HSE06 run on tetragonal C6 Ta2 V3 W1 (space group P4mm) finished: electronic density of states near the Fermi level (within about 0.4 eV) = 0.340 states/eV per atom